DFT results

HSE06 ΔSCF on r2SCAN+rVV10 geometries predicts that a Cl atom (bonded to Ga, and to In of the surface) of intact adsorbed GaCl3 on bare amorphous InGaZnO₄ substrate (surface concentration Γ = 0.86 nm⁻²) (remark: its lab check passed, but had no case like this; one small patch, and a learned potential made the glass; partly dissociated, with a bond stretched by over 18%) has an EB(Cl 2p3/2) (adsorbate-free surface E_vac = 0, calibrated to one experimental line) of 204.73 eV.